Calculated properties

r2SCAN's bands fitted to HSE06's (with spin-orbit coupling) run on ordered In0.25Al0.75Sb (#121), temperature: 600, bands: hse06, carriers: electrons, doping: 19 finished: band gap of the bands used, in HSE06 with spin-orbit coupling = 1.40 eV
r2SCAN's bands fitted to HSE06's (with spin-orbit coupling) run on BiSbTe3 (#11), temperature: 600, bands: hse06, carriers: holes, doping: 19 finished: band gap of the bands used, in HSE06 with spin-orbit coupling = 0.14 eV
r2SCAN's bands fitted to HSE06's (with spin-orbit coupling) run on ordered AuIn0.5Ga0.5Te2 (#23), temperature: 600, bands: hse06, carriers: electrons, doping: 19 finished: band gap of the bands used, in HSE06 with spin-orbit coupling = 1.15 eV
r2SCAN's bands fitted to HSE06's (with spin-orbit coupling) run on ordered Hg0.5Zn0.5Se (#33), temperature: 900, bands: hse06, carriers: electrons, doping: 19 finished: band gap of the bands used, in HSE06 with spin-orbit coupling = 0.93 eV
r2SCAN's bands fitted to HSE06's (with spin-orbit coupling) run on YAgTe2 (#160), temperature: 900, bands: hse06, carriers: holes, doping: 19 finished: band gap of the bands used, in HSE06 with spin-orbit coupling = 1.03 eV
r2SCAN's bands fitted to HSE06's (with spin-orbit coupling) run on MgGa2GeSb4 (#121), temperature: 600, bands: hse06, carriers: electrons, doping: 19 finished: band gap of the bands used, in HSE06 with spin-orbit coupling = 0.60 eV
r2SCAN's bands fitted to HSE06's (with spin-orbit coupling) run on alpha-Ga2O3 (R-3c), temperature: 300, bands: hse06, carriers: electrons, doping: 19 finished: band gap of the bands used, in HSE06 with spin-orbit coupling = 4.62 eV
r2SCAN's bands fitted to HSE06's (with spin-orbit coupling) run on SnGe2Te3 (#8) finished: band gap of the bands used, in HSE06 with spin-orbit coupling = 0.55 eV